r²SCAN-L run on Ni1 Sn1, film with its surfaces parallel to the (11-20) planes, ~14 Å thick finished: work function φ = 4.49 eV
r²SCAN run on C1 Si3 (space group Cmcm), (001) surface plane, slab thickness = 8.3 Å finished: work function φ = 4.80 eV